DFT results

HfRhGe in P-62m, r2SCAN structure
functional: r²SCAN + SOC
resistivity–mean free path product for transport along a, constant-λ approximation: 25.3 ×10⁻¹⁶ Ω m²
resistivity–mean free path product for transport along c, constant-λ approximation: 13.2 ×10⁻¹⁶ Ω m²
ρλ product (constant mean free path, from the direction-averaged conductivity): 19.4 ×10⁻¹⁶ Ω m²

monoclinic Ba₃Li₄Sn₈ in C2/m, r2SCAN structure, axes b < c < a
functional: r²SCAN + SOC
ρλ product (constant mean free path, from the direction-averaged conductivity): 86.3 ×10⁻¹⁶ Ω m²